Simulation summary

HSE06@PBE run on wurtzite AlSb(11-20), 8.7 Å film finished: electron affinity = 3.50 eV; vs experiment: AlSb (zincblende, F-43m): electron affinity = 3.65 eV
optB88-vdW run on trigonal SnSiGe2(11-20) in P3m1, no. 156, 4.1 Å film, hydrogen-capped finished: electron affinity = 2.88 eV
MS2 run on CdSbS2Cl in Pnma, (001) surface, 6.4 Å film finished: electron affinity = 4.43 eV
DFT (LDA) run on rhombohedral CdSnTe3(11-20) in R3m, no. 160, 8.7 Å film finished: electron affinity = 4.32 eV
PBE0@PBE run on BaSnF4 in P4/nmm, sheet, 2 layers finished: electron affinity = 1.59 eV
PBE+D4 run on tetragonal In3P2As(100) in I-4m2, no. 119, 4.2 Å film finished: electron affinity = 3.60 eV
PBE+D3(BJ) run on rhombohedral ScSbSeTe2 in R3m, no. 160, ultrathin sheet, 1 layer (remark: doubtful) finished: electron affinity = 4.84 eV
DFT-PBEsol run on GeZrO4 in Cmmm, (010) surface, 10.0 Å film finished: electron affinity = 6.27 eV
HSE06@PBE run on trigonal MgZn2O3(11-20) in P3m1, no. 156, 9.6 Å film finished: electron affinity = 3.63 eV
HSE06@PBE run on monoclinic Sn3S5Se in Cm, no. 8, ultrathin sheet, 2 layers (remark: doubtful) finished: electron affinity = 4.92 eV
HSE06@PBE run on cubic Li2O(311) in Fm-3m, no. 225, 12.6 Å film finished: electron affinity = 1.41 eV
DFT-r2SCAN run on monoclinic Ba2LaTaO6(010) in C2/m, no. 12, 12.1 Å film finished: electron affinity = 2.16 eV